Task: estimate the r2SCAN+SOC result for the (010) surface of Ca3Pt4Si2 (C2/m) (6.4 Å film).
Answer: specific surface energy 1.18 J m-2